1. hexagonal H4NF [P63mc, #186], +2.25% shear deformation between [1-100] and [0001]: PBEsol strain energy 0.087 meV atom⁻¹, τ_shear 0.110 GPa
2. hexagonal Al3Zr3C5 [P63/mmc, #194], biaxially strained by +2% in the (0001) plane, cell otherwise fixed: PET-MAD-S 1.6 (machine-learned potential) strain energy 15.07 meV atom⁻¹, avg. in-plane stress (+ = tension) 9.455 GPa
3. Ta2W [Fmmm], +1.5% uniaxial strain along [100]: PET-OMAD-S (machine-learned potential) strain energy 1.483 meV atom⁻¹, σ (uniaxial, tension positive) 1.864 GPa
4. monoclinic NiCoZr2Si4 [Pm, #6], (001) biaxial strain, ε = +1.5%: CHGNet 0.3.0 (machine-learned potential) strain energy 2.498 meV atom⁻¹, avg. in-plane stress (+ = tension) 1.642 GPa